Simulation summary

GGA-PBEsol gives monoclinic KTiZrSnO6 (space group #8) (remark: doubtful: the cell and its end members may not have kept one structure) a formation energy referenced to the Amm2 phases of KTiSn2O6 and KTiZr2O6 of -36.77 meV atom⁻¹.